r²SCAN predicts that amorphous InGaZnO4 containing an H_i defect (168-atom supercell, sample 8) (remark: a learned potential made the glass; not checked against measurements; the RPA puts such levels lower in energy; the trap may ionise in a larger cell) has a transition level below conduction band (+1/-1, between each charge's most stable site) of -0.83 eV.